Computed values

formula	symmetry	case	functional	remark	k$_{L}$ (300 K, defect conc. 1e17 cm⁻³) [W/(m·K)]	phonon heat conductivity for 1 × 10¹⁸ defects per cubic centimetre at 300 K [W/(m·K)]	κ$_{L}$ at 300 K with 1 × 10¹⁹ defects/cm³ [W/(m·K)]	κ$_{L}$ at 300 K with 1 × 10²⁰ defects/cm³ [W/(m·K)]
4H-SiC	P6$_{3}$mc	Mg substituting for C (Mg$_{\mathrm{C}}$), 4H, C k site, charge state +2, 2 unpaired electrons, off-site Mg, free-carrier scattering neglected, directionally averaged	PBEsol (partly with r2SCAN force constants) + T-matrix and Boltzmann transport	the same calculation in r2SCAN missed its lab check on dopants that give free carriers; the defect's scattering is probably a little low; leaves out scattering by the defect's spin or reorientation; may not be converged in the phonon mesh; from a small supercell, whose images affect the defect strongly	423	404	309	141